Calculated properties

amorphous In-Ga-Zn-O (In:Ga:Zn = 5:1:6), O atom (bonded to 1 Ga and 2 Zn at 1.81 to 1.94 Å), sample 6, generated by quenching, no defect introduced / r²SCAN (remark: such values missed their lab check; a learned potential made the glass) / NQCC C_Q for ¹⁷O 3.91 MHz / η<sub>Q</sub> 0.56
amorphous Ga-Zn oxide (Ga:Zn = 2:1), O atom (bonded to 1 Ga and 2 Zn at 1.82 to 1.91 Å) (the higher in coupling of 2 such), defect-free, quenched sample 4 / HSE06 on r2SCAN geometries (remark: such values missed their lab check; a learned potential made the glass) / NQCC C_Q for ¹⁷O 6.04 MHz
non-crystalline In-Ga oxide of metal composition In:Ga = 3:1, O atom (bonded to 4 In; 3.43 Å from the defect) at two interstitial H from a split H2 (charge 0; as one H on metal and a hydroxyl; the metals nearest to either H are In at 1.9 Å, In at 2.4 Å, Ga at 2.4 Å, In at 2.5 Å and In at 2.9 Å) / LAK on r2SCAN geometries (remark: such values missed their lab check; a learned potential made the glass) / NQCC C_Q for ¹⁷O -2.95 MHz
non-crystalline Ga-Zn oxide of metal composition Ga:Zn = 5:1, O atom (bonded to 3 Ga; 3.32 Å from the defect) at an O vacancy (charge 0; the missing O was bonded to 3 Ga; nearest metals Ga at 1.3 Å, Ga at 1.4 Å, Ga at 3.0 Å, Ga at 3.2 Å and Ga at 3.5 Å) / HSE06 on r2SCAN geometries (remark: such values missed their lab check; a learned potential made the glass; includes a lasting rearrangement of the glass) / NQCC C_Q for ¹⁷O 5.00 MHz